Calculated properties

Formula, System, Functional, Remark, Result
"Zr-doped monoclinic HfO2 (P21/c, 25% of cation sites) with the dopants successively filling adjacent cation planes perpendicular to the a axis of the polar phase", "variable-cell relaxation to zero stress, Hf24Zr8O64 supercell", LDA, not checked against measurements, orientationally averaged ε_∞ 5.06
"initially bare NiAl(110), after adsorbing 1.1 F per nm²", "reaction 1/2 F2(g) → F(surface), 0.92 nm² cell", rev-vdW-DF2//r2SCAN+rVV10, r2SCAN+rVV10 missed its lab check, "avg. reaction energy, zero to current coverage -3.68 eV"
ligand loss from adsorbed Rh(cyclo[C(CH2)CHCHCHCH])(chd) to give Rh(chd)* and cyclo[C(CH2)CHCHCHCH]* on Rh(211), "chd: 1,3-cyclohexadiene", harmonic transition-state theory on RPBE//rev-vdW-DF2, "a bond is so stretched that an adsorbate may be little more than its pieces; no saddle, as the path falls straight to the products", log10 of the forward rate constant in s⁻¹ at 200 °C 13.0; log10 of the forward rate constant in s⁻¹ at 300 °C 13.1; log10 of the forward rate constant in s⁻¹ at 400 °C 13.1
two-atom system of uncharged Cr and Pd in free space, "lowest-lying state found, taken as positive with the positive pole at Pd", scalar-relativistic r2SCAN, -, dipole moment at R = 1.2 Å -0.13 D; dipole moment at R = 1.3 Å -0.34 D; dipole moment at R = 1.4 Å -0.72 D; dipole moment at R = 1.5 Å -0.26 D; dipole moment at R = 1.6 Å -0.62 D; dipole moment at R = 1.8 Å -0.85 D